GGA-PBEsol run on tetragonal Ag3Cu2 (P4/mmm, No. 123) finished: average DOS within approximately ±0.4 eV of the Fermi level = 0.287 states/eV per atom
rVV10 run on rhombohedral GeBi2Se4 (R-3m, No. 166) finished: volume = 28.1 A^3/atom